At the scalar-relativistic Hartree-Fock level, a single gas-phase pair of neutral Ni and Tl atoms (head-on impact, CM-frame energies, lowest electronic state obtained) (remark: not checked against measurements) shows a distance of closest approach (at 300 eV) of 0.899 Å, a distance of closest approach (at 1000 eV) of 0.665 Å and a distance of closest approach (at 3000 eV) of 0.4885 Å.
According to scalar-relativistic Hartree-Fock, a single gas-phase pair of neutral F and V atoms (head-on impact, CM-frame energies, lowest electronic state obtained) (remark: not checked against measurements) has a distance of closest approach (at 1 eV) of 1.385 Å, a distance of closest approach (at 3 eV) of 1.330 Å, a distance of closest approach (at 10 eV) of 1.195 Å, a distance of closest approach (at 30 eV) of 1.002 Å, a distance of closest approach (at 100 eV) of 0.758 Å and a distance of closest approach (at 300 eV) of 0.570 Å.
According to scalar-relativistic MP2, a single gas-phase pair of neutral Ba and Pt atoms (head-on impact, CM-frame energies, lowest electronic state obtained) (remark: not checked against measurements; lacks spin-orbit coupling, which matters here) has a distance of closest approach (at 1 eV) of 1.848 Å, a distance of closest approach (at 3 eV) of 1.797 Å, a distance of closest approach (at 10 eV) of 1.678 Å, a distance of closest approach (at 30 eV) of 1.502 Å and a distance of closest approach (at 100 eV) of 1.260 Å.
According to scalar-relativistic Hartree-Fock, a single gas-phase pair of neutral Li and Hf atoms (head-on impact, CM-frame energies, lowest electronic state obtained) (remark: not checked against measurements; lacks spin-orbit coupling, which matters here) has a distance of closest approach (at 1 eV) of 2.078 Å, a distance of closest approach (at 3 eV) of 1.715 Å, a distance of closest approach (at 10 eV) of 1.323 Å, a distance of closest approach (at 30 eV) of 1.033 Å and a distance of closest approach (at 100 eV) of 0.749 Å.
According to scalar-relativistic r2SCAN, a single gas-phase pair of neutral B and Zr atoms (head-on impact, CM-frame energies, lowest electronic state obtained) (remark: not checked against measurements) has a distance of closest approach (at 300 eV) of 0.577 Å, a distance of closest approach (at 1000 eV) of 0.3759 Å and a distance of closest approach (at 3000 eV) of 0.2303 Å.
At the scalar-relativistic LDA level, a single gas-phase pair of neutral Na and Ga atoms (head-on impact, CM-frame energies, lowest electronic state obtained) (remark: not checked against measurements) shows a distance of closest approach (at 1000 eV) of 0.4372 Å and a distance of closest approach (at 3000 eV) of 0.2883 Å.
At the scalar-relativistic Hartree-Fock level, an isolated pair of neutral K and Tc atoms (lowest electronic state found, head-on collision, by centre-of-mass energy) (remark: not checked against measurements) shows a distance of closest approach (at 3000 eV) of 0.3887 Å.
At the scalar-relativistic CCSD(T) level, a single gas-phase pair of neutral In and Cs atoms (head-on impact, CM-frame energies, lowest electronic state obtained) (remark: not checked against measurements) shows a distance of closest approach (at 1 eV) of 2.593 Å, a distance of closest approach (at 3 eV) of 2.321 Å, a distance of closest approach (at 10 eV) of 1.962 Å, a distance of closest approach (at 30 eV) of 1.626 Å, a distance of closest approach (at 100 eV) of 1.280 Å and a distance of closest approach (at 300 eV) of 1.010 Å.
According to scalar-relativistic MP2, a single gas-phase pair of neutral Cl and La atoms (head-on impact, CM-frame energies, lowest electronic state obtained) (remark: not checked against measurements) has a distance of closest approach (at 1 eV) of 1.848 Å, a distance of closest approach (at 3 eV) of 1.787 Å, a distance of closest approach (at 10 eV) of 1.643 Å, a distance of closest approach (at 30 eV) of 1.431 Å, a distance of closest approach (at 100 eV) of 1.139 Å and a distance of closest approach (at 300 eV) of 0.853 Å.
According to scalar-relativistic CCSD(T), a single gas-phase pair of neutral As and Mo atoms (head-on impact, CM-frame energies, lowest electronic state obtained) (remark: not checked against measurements; less sure, as one determinant describes the pair poorly) has a distance of closest approach (at 100 eV) of 1.110 Å.
According to scalar-relativistic MP2, a single gas-phase pair of neutral P and I atoms (head-on impact, CM-frame energies, lowest electronic state obtained) (remark: not checked against measurements) has a distance of closest approach (at 1 eV) of 1.884 Å, a distance of closest approach (at 3 eV) of 1.799 Å, a distance of closest approach (at 10 eV) of 1.628 Å, a distance of closest approach (at 30 eV) of 1.404 Å, a distance of closest approach (at 100 eV) of 1.098 Å and a distance of closest approach (at 300 eV) of 0.822 Å.
At the scalar-relativistic LDA level, an isolated pair of neutral Ar and Sr atoms (lowest electronic state found, head-on collision, by centre-of-mass energy) (remark: not checked against measurements) shows a distance of closest approach (at 1 eV) of 2.374 Å, a distance of closest approach (at 3 eV) of 2.077 Å, a distance of closest approach (at 10 eV) of 1.747 Å, a distance of closest approach (at 30 eV) of 1.430 Å, a distance of closest approach (at 100 eV) of 1.083 Å and a distance of closest approach (at 300 eV) of 0.804 Å.